First-principles data

m-hafnia, calcium at the hafnium position complexed with tantalum at the hafnium position, charge -2, spin 1/2, about C1 symmetry, nucleus: Hf with 7 O at 2.05 to 2.24 Å, 3.41 Å from the atom with the most spin by hybrid DFT (HSE06) (remark: hardly checked against measurements for such a metal; the isotropic part lacks core polarization) -> isotropic hyperfine coupling constant of ¹⁷⁷Hf 18.6 MHz, ¹⁷⁷Hf dipolar HFC A_dip (A∥ = A_iso + 2A_dip) -0.32 MHz